First-principles data

Within r2SCAN, a freestanding 1.11-nm-thick (001)-oriented thin film of NiSi (space group Pnma) (atomic layers: 16, termination: Si on Ni (both surfaces), as-cut outer layer spacing: 0.59 Å, adsorbate: Cl (ordered, top surface), coverage: 5.9 atoms/nm²) is found to have a density of states at the Fermi energy per conductor atom of 0.379 states/(eV atom).
Within LDA on PBEsol geometries, randomly distributed Si_Al substitutional defects in ScAl3 (space group Pm-3m) (c = 5.8/100 per lattice site, or 8% relative to Al sites only) is found to have a density of states at the Fermi level of 0.36 states/(eV atom).